Calculated properties

In2Al2PSb3 [R3m] by HSE06 => calculated VBM–CBM gap 0.34 eV
Nb2CoNi3Si4 [C222] by rMS-RPBEl => mean atomic volume 12.8 Å³/atom